## O-deficient site (V_O) with added N close to the a-Al2O3/a-InGaZn4O7 interface, z = 2.2 Å into amorphous InGaZn4O7, with z = 0 at interface 1
HSE06 hybrid DFT results
remark: one site in one model; the defect moves or rebonds away from this site
nearest-neighbour distance of the N atom (N–O), q = +4: 1.326 Å
IAO partial charge on N (charge state +4): -0.03 e
peak single-atom spin from Hirshfeld population analysis, on N, in the +4 charge state: 0.56 μ_B